WC predicts that the (11-20) surface of NaPdO6I (P312) (10.3 Å film) has an E_vac − E_VBM of 6.2 eV. HSE06+D3 gives a 2D slab of InSiTe3 (P-31m) (2 layers) an E_vac − E_VBM of 5.6 eV. PBEsol predicts that RbLiCd3O4 (010) (Cm) (7.3 Å film) has an E_vac − E_VBM of 4.7 eV. HSE06 predicts that the (110) face of potassium hexabromoosmate(IV) (C2/m) (17.6 Å film) has an E_vac − E_VBM of 6.2 eV. vdW-DF3-opt1 predicts that BaTiV2O8 (10-10) (P-3m1) (14.3 Å film) has an E_vac − E_VBM of 7.8 eV. rev-vdW-DF2 gives ordered PbS0.2Te0.8 (010) (C2/m) (9.0 Å film) an E_vac − E_VBM of 4.6 eV. HSE06 predicts that scheelite scandium vanadate (001) (7.9 Å film) has an E_vac − E_VBM of 8.9 eV. r²SCAN gives ordered Mg0.5Zn0.5S (010) (Pnma) (3.7 Å film) (remark: doubtful: the cells may differ in a second way, such as a distortion that only some of them made, so their differences needn't come from the stated change) an E_vac − E_VBM of 6.7 eV. HSE06 gives the (100) surface of BaCaCdSb2 (Cmc21) (7.1 Å film) an E_vac − E_VBM of 3.9 eV. sX-LDA gives a sheet of Bi3Sb3S4Te5 (P1) (1 layer) (remark: doubtful) an E_vac − E_VBM of 5.7 eV. PBEsol gives InAlPAs (010) (Cm) (4.1 Å film) an E_vac − E_VBM of 5.5 eV. r2SCAN+D3(BJ)-ATM predicts that a 2D slab of ordered MoSe1.5Te0.5 (remark: doubtful) has an E_vac − E_VBM of 5.6 eV. optB88-vdW gives a neutral V(Zr) center in a sheet of zirconium fluoride (40-atom cell) an E_vac − E_VBM of 9.5 eV. HSE06 gives SrSn2Se3 (10-10) (P-3m1) (14.8 Å film) an E_vac − E_VBM of 4.9 eV. HSE06 gives La2ZnPtO6 (11-20) (R-3) (5.7 Å film) an E_vac − E_VBM of 6.4 eV. r²SCAN predicts that a W(Mo) center (next to 4 S and 2 Te) in a sheet of ordered MoS1.5Te0.5 (1 in 12) (remark: doubtful) has an E_vac − E_VBM of 6.1 eV. HSEsol gives a 2D slab of MnPt2Se6 (C2/m) (1 layer) an E_vac − E_VBM of 5.7 eV. PBEsol gives SrCaCr2O8 (100) (I-4m2) (3.7 Å film) an E_vac − E_VBM of 7.1 eV. EV93 predicts that the (11-20) surface of ZnSnSbBi (R3m) (4.5 Å film) has an E_vac − E_VBM of 4.2 eV. HSE12s gives tetragonal yttrium niobate (101) (I41/a) (9.3 Å film) an E_vac − E_VBM of 6.7 eV. r²SCAN predicts that Fr4RbBr5 (100) (Immm) (10.2 Å film) has an E_vac − E_VBM of 5.5 eV. PBEsol predicts that the (110) surface of In2Ti2O7 (C2/m) (10.4 Å film) has an E_vac − E_VBM of 7.1 eV. HSE06 gives a 2D slab of copper sulphate an E_vac − E_VBM of 9.1 eV. HSE06 predicts that MgZrNi2Bi2 (110) (I-42d) (4.4 Å film) has an E_vac − E_VBM of 4.1 eV.